{"formula": "MgIr₂Sn", "sg": "P4/mmm", "case": "Ir-193 Mossbauer data", "xc": "r²SCAN", "iridium quadrupole splitting Δ [mm/s]": -1.61, "electric field gradient V_zz at Ir [×10²¹ V/m²]": -10.4, "EFG asymmetry (Ir)": 0.00}
{"formula": "Ba2ZrVS6", "sg": "Fm-3m", "xc": "r²SCAN", "electric field gradient V_zz at V [×10²¹ V/m²]": -5.97, "EFG asymmetry (V)": 0.00, "absolute value of the nuclear quadrupole coupling constant of vanadium [MHz]": 7.50, "highest V NQR frequency [MHz]": 1.61}
{"formula": "Rb₃Rh₂O₄", "sg": "Cmcm", "xc": "r2SCAN shifted to the HSE06 gap", "α_direct at λ = 589 nm [per μm]": 31}
{"formula": "La₄PdSn", "sg": "P2₁/m", "xc": "r²SCAN", "electric field gradient V_zz at Pd [×10²¹ V/m²]": -11.8, "EFG asymmetry (Pd)": 0.92, "absolute value of the nuclear quadrupole coupling constant of palladium [MHz]": 188, "highest Pd NQR frequency [MHz]": 50.3, "electric field gradient V_zz at Sn [×10²¹ V/m²]": 3.74, "EFG asymmetry (Sn)": 0.47}